With r2SCAN + Boltzmann transport with a constant mean free path, we obtain for C49 HfSi2 [Cmcm] (r2SCAN structure, axes c < a < b) (remark: this method missed its lab check; so anisotropic that a polycrystal's value can lie far from the mean) an ordinary RH at 295 K (H ∥ a, low-field limit, negative if electron-like) of -20.1 ×10⁻¹⁰ m³/C, a low-field ordinary Hall constant at 295 K for a field applied along the b direction (positive if hole-like) of -6.44 ×10⁻¹⁰ m³/C, an ordinary weak-field Hall coefficient at 295 K with the field along the c axis (negative for electron-like carriers) of -21.7 ×10⁻¹⁰ m³/C and an ordinary RH at 295 K (low-field limit, directional average, negative if electron-like) of -16.1 ×10⁻¹⁰ m³/C.
With PBEsol + Boltzmann transport with a constant relaxation time, we obtain for hcp Mg (relaxed using the r2SCAN functional) (remark: the same calculation in r2SCAN missed its lab check on Hall coefficients for a constant mean free path; a component's sign depends on the scattering that is assumed) an ordinary RH at 295 K (H ∥ a, low-field limit, negative if electron-like) of -0.378 ×10⁻¹⁰ m³/C, an ordinary weak-field Hall coefficient at 295 K with the field along the c axis (negative for electron-like carriers) of -0.728 ×10⁻¹⁰ m³/C and an ordinary RH at 295 K (low-field limit, directional average, negative if electron-like) of -0.494 ×10⁻¹⁰ m³/C.
With LAK + Boltzmann transport with a constant mean free path, we obtain for monoclinic Y2Al3Si2 [C2/m] (r²SCAN geometry, b < c < a setting) (remark: the same calculation in r2SCAN missed its lab check) an ordinary RH at 295 K (low-field limit, directional average, negative if electron-like) of 4.98 ×10⁻¹⁰ m³/C.
Calculations on trigonal MoNiP8 [P-31c] (relaxed using the r2SCAN functional) with r2SCAN + Boltzmann transport with a constant mean free path (remark: this method missed its lab check; the mean Hall coefficient's sign depends on the scattering that is assumed; the bands' parts of the mean Hall coefficient nearly cancel, so unequal scattering could change even its sign) yield an ordinary RH at 295 K (H ∥ a, low-field limit, negative if electron-like) of 6.15 ×10⁻¹⁰ m³/C, an ordinary weak-field Hall coefficient at 295 K with the field along the c axis (negative for electron-like carriers) of 15.1 ×10⁻¹⁰ m³/C and an ordinary RH at 295 K (low-field limit, directional average, negative if electron-like) of 9.13 ×10⁻¹⁰ m³/C.
Calculations on C15 LaRh2 [Fd-3m] (r2SCAN structure) with r2SCAN + Boltzmann transport with a constant mean free path (remark: this method missed its lab check) yield an ordinary low-field Hall coefficient RH at 295 K (negative for electrons) of 2.38 ×10⁻¹⁰ m³/C.
With r2SCAN with spin–orbit coupling + Boltzmann transport with a constant mean free path, we obtain for orthorhombic Rb3Au7 [Cmmm] (DFT-r2SCAN optimised structure, a0 < c0 < b0) (remark: the same calculation in r2SCAN missed its lab check; a component's sign depends on the scattering that is assumed; so anisotropic that a polycrystal's value can lie far from the mean) an ordinary RH at 295 K (H ∥ a, low-field limit, negative if electron-like) of -1.54 ×10⁻¹⁰ m³/C, a low-field ordinary Hall constant at 295 K for a field applied along the b direction (positive if hole-like) of -5.65 ×10⁻¹⁰ m³/C, an ordinary weak-field Hall coefficient at 295 K with the field along the c axis (negative for electron-like carriers) of 5.89 ×10⁻¹⁰ m³/C and an ordinary RH at 295 K (low-field limit, directional average, negative if electron-like) of -0.434 ×10⁻¹⁰ m³/C.
Calculations on cubic Sr4Bi3 [I-43d] (relaxed using the r2SCAN functional) with r2SCAN with spin–orbit coupling + Boltzmann transport with a constant relaxation time (remark: the same calculation in r2SCAN missed its lab check on Hall coefficients for a constant mean free path; without dispersion, so weakly bound layers or chains may lie too far apart) yield an ordinary low-field Hall coefficient RH at 295 K (negative for electrons) of 50.0 ×10⁻¹⁰ m³/C.
Calculations on hexagonal Hf5Sn3 [P63/mcm] (relaxed using the r2SCAN functional) with PBEsol + Boltzmann transport with a constant mean free path (remark: the same calculation in r2SCAN missed its lab check) yield an ordinary RH at 295 K (H ∥ a, low-field limit, negative if electron-like) of -2.88 ×10⁻¹⁰ m³/C, an ordinary weak-field Hall coefficient at 295 K with the field along the c axis (negative for electron-like carriers) of 5.72 ×10⁻¹⁰ m³/C and an ordinary RH at 295 K (low-field limit, directional average, negative if electron-like) of -0.009 ×10⁻¹⁰ m³/C.